We ran optB86b-vdW on a bilayer of MoSiGeN4 (N-Ge-N-Mo-N-Si-N from the bottom) on MoSi2N4 in AbBcBbA AcCbCcA stacking (stacking written from the bottom layer up, anion sites capitalized, lattice mismatch fully accommodated by strain) (remark: not checked against measurements) and found that its energy relative to AbBcBbA BaAcAaB stacking is 74.15 meV per unit cell, its interlayer spacing between the facing atomic planes is 3.403 Å and its electrostatic potential step (vacuum above minus below) is 555.3 mV.